According to r2SCAN, LaMg3 (space group Fm-3m) (remark: without LO-TO splitting) has a highest zone-center phonon frequency of 230 cm⁻¹. At the r2SCAN level, Li2GeO3 (space group Cmc21) shows a nearest neighbours (Ge–O) of 1.72 Å and a nearest neighbours (Li–O) of 1.93 Å.